crystal	symmetry	case	theory	remark	ionization potential (IP) [eV]
Sb2OS2	Cmc21	(100) surface, 3.9 Å film	HISS+SOC	doubtful: the cells may differ in a second way, such as a distortion that only some of them made, so their differences needn't come from the stated change	6.28
Al2O3	P21/c	(001) surface, 7.5 Å film	r²SCAN+D3(BJ)-ATM	-	7.10
MgMn2O8	P-3m1	two-dimensional structure, 1 layer	r²SCAN+D3(BJ)	-	8.74
Cd2HgS2Se	Cmc21	(100) surface, 18.9 Å film	vdW-DF3-opt2	-	5.79
PtGeS	Pca21	(100) surface, 5.9 Å film	PBEsol	-	5.75
CoPTe	P213	(001) surface, 11.5 Å film	r²SCAN+rVV10	-	4.94
Zn3SSe2	Cc	(010) surface, 5.9 Å film	PBEsol	-	5.69
KBaSb	P63/mmc	(11-20) surface, 8.9 Å film	WC	-	2.67